Calculated properties

According to LDA, cubic ordered Sc0.5Al0.5N (Fd-3m, #227) has a relative energy vs. P4/mmm ordering of -105.8 meV atom⁻¹.
According to SevenNet-0 (machine-learned potential), cubic CaMgO2 (Fd-3m, #227) has a relative energy vs. P4/mmm ordering of -60.69 meV atom⁻¹.
At the PBEsol+D3 level, rhombohedral ordered LiBr0.5Cl0.5 (R-3m, #166) (remark: doubtful: it includes the strain energy of another functional's geometry) shows a relative energy vs. P4/mmm ordering of -5.610 meV atom⁻¹.
According to HSE06, orthorhombic Sn3PbSeS3 (Immm, #71) (remark: doubtful: it includes the strain energy of another functional's geometry) has a relative energy vs. P4/mmm ordering of -8.259 meV atom⁻¹.
According to SCAN, orthorhombic ordered PbS0.75Se0.25 (Imma, #74) (remark: doubtful: it includes the strain energy of another functional's geometry) has a relative energy vs. P4/mmm ordering of -0.702 meV atom⁻¹.
According to PBE, tetragonal Cd3SnTe4 (I4/mmm, #139) (remark: doubtful) has a relative energy vs. P4/mmm ordering of -8.067 meV atom⁻¹.
According to r2SCAN, orthorhombic SnPbS2 (Imma, #74) (remark: doubtful: it includes the strain energy of another functional's geometry) has a relative energy vs. P4/mmm ordering of -0.034 meV atom⁻¹.